DFT results

| crystal | symmetry | case | functional | average outward displacement of the defect's nearest neighbors [Å] | maximum atomic displacement in the host lattice [Å] |
|---|---|---|---|---|---|
| InGa2Al4N7 | R3m | neutral Ga vacancy (site 1 of 2), 42-atom cell | r²SCAN | 0.195 | 0.208 |
| PtAu3 | C2/m | neutral Au vacancy (site 2 of 3), 32-atom cell | r²SCAN | -0.058 | 0.135 |